First-principles data

* Sb2GeS [I-42d]: BEEF-vdW formation energy 0.3 eV per atom
* CdRuSrH6 [R3m]: WC formation energy -0.3 eV per atom
* Pt4Ag [C2/m]: DFT-PBEsol lattice constant a 4.771 Å, lattice constant b 2.761 Å, lattice constant c 11.69 Å, density 19.33 g/cm³, mean distance to the nearest neighbour 2.756 Å, mean distance from Ag to its 12 nearest neighbours 2.800 Å
* Yb2O2Se (ytterbium oxyselenide) [P-3m1]: GAM (remark: without LO-TO splitting) highest zone-center phonon 454 cm⁻¹